DFT results

| Crystal | Space group | System | Method | Remark | Defect formation energy [eV] |
|---|---|---|---|---|---|
| Al3As2Sb | I-4m2, tetragonal | point defect As_{Sb}[0], 30-site supercell, all Δμ = 0 relative to the elemental phases | r2SCAN meta-GGA | - | -0.9 |
| rock-salt lanthanum antimonide | Fm-3m, cubic | point defect Vac_{La}[0], 32-atom supercell, Sb-rich conditions | MACE-MPA-0 (machine-learned potential) | - | 2.6 |
| SnSiC2 | P3m1, trigonal | point defect Vac_{C}[0] (site 4 of 6), 36-site supercell, all Δμ = 0 relative to the elemental phases | r2SCAN meta-GGA | doubtful: it includes the strain energy of another functional's geometry | 0.3 |
| spinel zinc indate | - | point defect Vac_{Zn}[0], 28-site supercell, all Δμ = 0 relative to the elemental phases | DFT (PBEsol) | - | 6.5 |
| 6H-SiC | P63mc | neutral O interstitial, 48-atom cell, Si-rich | DFT (PBEsol) | - | 0.9 |
| Ni2AsSb | P-6m2 | neutral As vacancy, 32-atom cell, from the pure elements | WC | doubtful: it includes the strain energy of another functional's geometry | 1.8 |
| Sc3GaN4 | P4/mmm | neutral Ga vacancy, 32-atom cell, from the pure elements | PET-MAD-S 1.6 (machine-learned potential) | - | 4.2 |
| hafnium titanate | P-421m, tetragonal | point defect H_{i}[0], 24-site supercell, all Δμ = 0 relative to the elemental phases | LAK | doubtful: it includes the strain energy of another functional's geometry | 0.8 |
| Cd6Se5Te | R3, rhombohedral | point defect Te_{i}[0], 24-site supercell, all Δμ = 0 relative to the elemental phases | PBE+D3 | doubtful: it includes the strain energy of another functional's geometry | 2.1 |
| TiPBr | - | point defect P_{Ti}[0] in a sheet, 36-site supercell, all Δμ = 0 relative to the elemental phases | r²SCAN+D3(BJ)-ATM | doubtful: it includes the strain energy of another functional's geometry | 2.2 |
| AlIn2P3 | P-3m1, trigonal | point defect Vac_{In}[0], 24-site supercell, all Δμ = 0 relative to the elemental phases | revTPSS | doubtful: it includes the strain energy of another functional's geometry | 2.1 |
| Cu2NF | P-4m2 | neutral N vacancy, 32-atom cell, from the pure elements | DFT (PBEsol) | - | -1.2 |
| NbHfCN | R3m, rhombohedral | point defect Vac_{Hf}[0], 28-site supercell, all Δμ = 0 relative to the elemental phases | DFT-LDA | - | 4.8 |
| AlCu2Ag2 | I4mm, tetragonal | point defect Vac_{Cu}[0] (8-fold site), 25-site supercell, all Δμ = 0 relative to the elemental phases | PET-MAD-S 1.6 (machine-learned potential) | - | 0.5 |
| In3AlP2As2 | R3m | neutral In-on-As antisite (next to 1 Al and 3 In), 32-atom cell, from the pure elements | DFT-LDA | doubtful: it includes the strain energy of another functional's geometry | 1.9 |
| Bi6TeSe5 | P3m1, trigonal | point defect Vac_{Se}[0] (site 5 of 5), 36-site supercell, all Δμ = 0 relative to the elemental phases | DFT-LDA | doubtful: it includes the strain energy of another functional's geometry | 1.8 |